{"compound": "Ti3SiO8", "space_group": "Immm", "method": "r2SCAN meta-GGA", "orientationally averaged effective hole mass (harmonic average) [m_0]": 1.832, "ΔH_mix relative to TiO2 (P42/mnm) and SiO2 (P42/mnm) [meV atom⁻¹]": 47.77}